r2SCAN run on MgZnGeO4 (Imma, no. 74) finished: volume = 10.3 Å^3/atom
r2SCAN run on SrMgO2 (P3121, no. 152) finished: directionally averaged hole effective mass (harmonic mean) = 3.309 m_0